| Compound | Space group | Functional | Formation energy [eV per atom] |
|---|---|---|---|
| Y₂C | Cmcm, #63 | DFT-r2SCAN | -0.33 |
| Ga₃Ni₁₂Hf | P4/mmm, #123 | DFT-r2SCAN | -0.33 |